Calculated properties

With HISS, we obtain for an O vacancy with added 2 F near the interface of La-doped HfO2/SiO2 on Si(001) (0.2 Å into the amorphous HfO2 from interface 2, the first interface of SiO2 with HfO2) (remark: one site in one model; includes a wider rearrangement of the stack; a lower structure may be missing; not checked against measurements) a binding energy relative to 2 free F atoms (positive if bound), Fermi level at the VBM of Si of 8.30 eV, a dissociation energy into 2 free F atoms, Fermi level at midgap of Si of 9.70 eV and an Eb relative to 2 isolated F atoms (Eb > 0 if bound), EF at the conduction band minimum of Si of 11.11 eV. Calculations on an O vacancy with added 2 F near the interface of amorphous HfO2 on amorphous InGaZnO4 (2.0 Å into the amorphous InGaZnO4 from interface 2) with DFT-r2SCAN (remark: one site in one model; not checked against measurements) yield a binding energy of 2 F relative to free atoms (positive = bound), in charge state 0 before and after of 9.44 eV.